Compound; Space group; Method; Result
Ba2AsF; R-3m, #166; HSE06+D3; energy of formation -2.23 eV per atom
Ba3CaIr2O9; P63/mmc; r²SCAN; net moment 0.00 μB per atom
CaCu5; P6/mmm; r²SCAN; energy of formation -0.12 eV per atom
CaC2O4; Pmna, #53; r²SCAN; "shear modulus 12 GPa; Young's modulus 34 GPa"